{"compound": "W3VSe5Te3", "space_group": "Pm", "method": "r2SCAN+D3(BJ)", "enthalpy of formation [eV atom⁻¹]": -0.44}
{"compound": "Rb2AgRhCl6", "space_group": "Fm-3m", "method": "MS-B86bl", "remark": "doubtful: it includes the strain energy of another functional's geometry", "enthalpy of formation [eV atom⁻¹]": -1.08}
{"compound": "MgHf2Ni2", "space_group": "P4/mbm", "method": "rMS-RPBEl", "remark": "doubtful: it includes the strain energy of another functional's geometry", "enthalpy of formation [eV atom⁻¹]": -0.39}
{"compound": "monoclinic Os₂O₂Br₃Cl", "space_group": "C2, No. 5", "method": "MACE-MPA-0 (machine-learned potential)", "remark": "doubtful: it includes the strain energy of another functional's geometry", "enthalpy of formation [eV atom⁻¹]": -0.63}
{"compound": "orthorhombic GaRh₃", "space_group": "Pmmn, No. 59", "method": "DFT (PBEsol)", "enthalpy of formation [eV atom⁻¹]": -0.29}
{"compound": "tetragonal PtV", "space_group": "P4/mmm, No. 123", "method": "HSE06 hybrid DFT", "remark": "doubtful: it includes the strain energy of another functional's geometry", "enthalpy of formation [eV atom⁻¹]": -0.67}
{"compound": "triclinic Na₂Te₂AsPO₁₀", "space_group": "P1, No. 1", "method": "HSE06 hybrid DFT", "enthalpy of formation [eV atom⁻¹]": -1.64}
{"compound": "rhombohedral Cu₆Ag", "space_group": "R3̄, No. 148", "method": "DFT (PBEsol)", "enthalpy of formation [eV atom⁻¹]": 0.06}
{"compound": "monoclinic TaHfS₂Se₂", "space_group": "Cm, No. 8", "system": "2D form, 1 layer thick", "method": "r2SCAN+D3(BJ)", "enthalpy of formation [eV atom⁻¹]": -1.29}
{"compound": "WB2", "space_group": "R-3m", "method": "vdW-DF3-opt2", "remark": "doubtful: it includes the strain energy of another functional's geometry", "enthalpy of formation [eV atom⁻¹]": -0.34}
{"compound": "monoclinic LiP", "space_group": "P2₁/c, No. 14", "method": "r2SCAN+rVV10", "enthalpy of formation [eV atom⁻¹]": -0.61}
{"compound": "trigonal PtPdGe", "space_group": "P3m1, No. 156", "method": "SevenNet-l3i5 (machine-learned potential)", "remark": "doubtful: it relaxed to a cell whose proportions differ from the given one's by over 8%", "enthalpy of formation [eV atom⁻¹]": -0.41}
{"compound": "monoclinic Ir₂Ru₂La₂As₃P", "space_group": "C2, No. 5", "method": "HSE06 hybrid DFT", "enthalpy of formation [eV atom⁻¹]": -1.01}
{"compound": "HfTiPdCu", "space_group": "P4mm", "method": "HSE06 hybrid DFT", "remark": "doubtful: it includes the strain energy of another functional's geometry", "enthalpy of formation [eV atom⁻¹]": -0.43}
{"compound": "MnAg2Au6Cu2", "space_group": "C2/m", "method": "DFT (PBEsol)", "enthalpy of formation [eV atom⁻¹]": -0.01}
{"compound": "tetragonal AuKSeS", "space_group": "I4/m, No. 87", "method": "r2SCAN meta-GGA", "enthalpy of formation [eV atom⁻¹]": -0.71}
{"compound": "orthorhombic SnHg₂Cu₄GeS₈", "space_group": "Amm2, No. 38", "method": "DFT-LDA", "remark": "doubtful: it includes the strain energy of another functional's geometry", "enthalpy of formation [eV atom⁻¹]": -0.41}
{"compound": "monoclinic BaSeS", "space_group": "Cc, No. 9", "method": "PET-OMAD-S+D3(BJ) (machine-learned potential)", "enthalpy of formation [eV atom⁻¹]": -1.49}
{"compound": "monoclinic Hf₃Se₄", "space_group": "C2/m, No. 12", "method": "HSE06 hybrid DFT", "remark": "doubtful: it includes the strain energy of another functional's geometry", "enthalpy of formation [eV atom⁻¹]": -1.32}
{"compound": "TaWCN", "space_group": "P-6m2", "method": "DFT (PBEsol)", "enthalpy of formation [eV atom⁻¹]": -0.64}
{"compound": "monoclinic CoFe₅Ti₇", "space_group": "Cm, No. 8", "method": "SevenNet-0 (machine-learned potential)", "enthalpy of formation [eV atom⁻¹]": -0.34}
{"compound": "orthorhombic Ti₂Ca₂SO₅", "space_group": "Fmm2, No. 42", "method": "BEEF-vdW", "remark": "doubtful: it includes the strain energy of another functional's geometry", "enthalpy of formation [eV atom⁻¹]": -2.94}
{"compound": "monoclinic VHf₂S₄Se₂", "space_group": "C2/m, No. 12", "method": "HSE06+D3(BJ)", "remark": "doubtful: it includes the strain energy of another functional's geometry", "enthalpy of formation [eV atom⁻¹]": -1.48}
{"compound": "monoclinic Ga₂In₃As₃PSb", "space_group": "Cm, No. 8", "method": "r2SCAN meta-GGA", "enthalpy of formation [eV atom⁻¹]": -0.31}
{"compound": "monoclinic Ta₂PdS₄Te₂", "space_group": "C2/m, No. 12", "method": "r2SCAN+D3(BJ)", "enthalpy of formation [eV atom⁻¹]": -0.84}
{"compound": "tetragonal YSi₂", "method": "HSE06 hybrid DFT", "remark": "doubtful: it includes the strain energy of another functional's geometry", "enthalpy of formation [eV atom⁻¹]": -0.57}
{"compound": "tetragonal MnSc₂Mg", "space_group": "P4/mmm, No. 123", "method": "r2SCAN meta-GGA", "remark": "doubtful: it includes the strain energy of another functional's geometry", "enthalpy of formation [eV atom⁻¹]": 0.02}
{"compound": "tetragonal SnSr₂O₄", "space_group": "P4₂/ncm, No. 138", "method": "HSE06 hybrid DFT", "enthalpy of formation [eV atom⁻¹]": -2.48}
{"compound": "hexagonal Al₃PtTi₂", "space_group": "P6₃/mmc, No. 194", "method": "DFT (PBEsol)", "enthalpy of formation [eV atom⁻¹]": -0.68}
{"compound": "tetragonal Zn₃Pt₂Rh", "space_group": "P4/mmm, No. 123", "method": "BEEF-vdW", "enthalpy of formation [eV atom⁻¹]": -0.50}
{"compound": "rhombohedral La₄Te₃S", "space_group": "R3̄m, No. 166", "method": "N12", "remark": "doubtful: it includes the strain energy of another functional's geometry", "enthalpy of formation [eV atom⁻¹]": -1.65}
{"compound": "tetragonal Hg₂AgBSe₄", "space_group": "I4̄, No. 82", "method": "r2SCAN meta-GGA", "enthalpy of formation [eV atom⁻¹]": -0.17}